DFT results

[r²SCAN] K2MgGeS4 in C2: mean atomic volume = 26.3 Å³/atom
[HSE] monoclinic LaBiO2Se in P21/m: mean atomic volume = 21.1 Å³/atom